- the reaction CH3CH2CH2C* → CH3CH2CHC* + H* on Ir(111): r2SCAN+rVV10//rev-vdW-DF2 (remark: not checked against measurements) energy change of the surface reaction, each species adsorbed on its own -0.13 eV
- methylated amorphous SiO2 (a model of SiOCH), with 2.8 Si-CH3 and 1.4 OH per nm², reaction CF3COOH → C2HO2F3(CH3)* (in which the surface's Si-C bond parts, with what it took from the surface in brackets), 1.45 nm² cell: HSE06-D3(BJ)//r2SCAN+rVV10 (remark: not checked against measurements; one patch of a glass that a learned potential made; the slab may have a lower form) reaction energy to the adsorbed products, relative to the separated reactants -1.62 eV
- loss of one H atom from adsorbed CH3NC to the Al/Co-terminated CoAl(110) surface, leaving CH2NC* and H*: rev-vdW-DF2 (remark: not checked against measurements) energy change of the surface reaction, each species adsorbed on its own 0.14 eV
- *AlHF2 → *AlHF + *F on RuAl(100) (Al-terminated): rev-vdW-DF2 (remark: this method puts whole depositions too far uphill) energy change of the surface reaction, each species adsorbed on its own 0.50 eV